Simulation summary

Formula	Space group	System	Theory	Result
Sc4P2SbAsO16	Immm	-1.2% uniaxial strain along [010]	r2SCAN	median of the optical transition energies 9.350 eV; energy difference ΔE with respect to the unstrained lattice 1.962 meV atom⁻¹; uniaxial stress (+ tensile, − compressive) -4.577 GPa
C2H3AgClN	P21/m	-	rev-vdW-DF2	median of the optical transition energies 7.816 eV